DFT results

Compound	Symmetry	System	Theory	Result
TaS2	P-3m1	on the lattice of HfS2	PBE+D3(BJ)	average nearest-neighbor distance 2.523 angstrom; avg. NN distance at the Ta site (6 neighbors) 2.523 angstrom
Zn5SSe3Te	Imm2	+1.6% biaxial strain in the (001) plane, other dimensions held	DFT (PBE)	average nearest-neighbor distance 2.504 angstrom; minimum distance from Se to its nearest neighbors 2.511 angstrom; d_max from Se to its first coordination shell 2.519 angstrom
Pt5Al3	Pbam	+2.4% biaxial strain in the (001) plane, other dimensions held	DFT (PBEsol)	average nearest-neighbor distance 2.611 angstrom; minimum distance from Pt to its nearest neighbors 2.582 angstrom; d_max from Pt to its first coordination shell 3.345 angstrom
Ge2SbGaTe5	P3m1	+1.5% biaxial strain in the (0001) plane, other dimensions held	rev-vdW-DF2	average nearest-neighbor distance 2.948 angstrom; minimum distance from Sb to its nearest neighbors 3.018 angstrom; d_max from Sb to its first coordination shell 3.204 angstrom
ordered Ga1.5Al0.5O3	Cm	+3% biaxial strain in the (001) plane, other dimensions held	DFT (PBEsol)	average nearest-neighbor distance 1.885 angstrom; minimum distance from O to its nearest neighbors 1.854 angstrom; d_max from O to its first coordination shell 2.121 angstrom
Hf4TiN5	C2/m	+3% shear strain between [010] and [001]	DFT (PBEsol)	average nearest-neighbor distance 2.183 angstrom; minimum distance from Hf to its nearest neighbors 2.183 angstrom; d_max from Hf to its first coordination shell 2.276 angstrom
In5NAs4	R3m	+4.5% shear strain between [0001] and [1-100]	DFT (r2SCAN)	average nearest-neighbor distance 2.491 angstrom; minimum distance from In to its nearest neighbors 2.163 angstrom; d_max from In to its first coordination shell 2.643 angstrom
TaTi3Si4	Pmmm	+1.6% uniaxial strain along [100], other dimensions held	DFT (PBEsol)	average nearest-neighbor distance 2.605 angstrom; minimum distance from Ti to its nearest neighbors 2.587 angstrom; d_max from Ti to its first coordination shell 2.890 angstrom